Simulation summary

According to r²SCAN, Au2S in Pn-3m (temperature: 300, carriers: holes, doping: 19) has a Fröhlich scattering rate for holes in the pristine material at 300 K of 6.0 per ps and an optical dielectric constant (AMSET input) of 6.9.